{"formula": "SrBeF4", "sg": "P2_1/c, no. 14", "xc": "an estimate of Eu²⁺'s light (r2SCAN+U ΔSCF and a learned potential's force constants)", "estimated Eu(II) PL linewidth at T = 300 K [meV]": 269}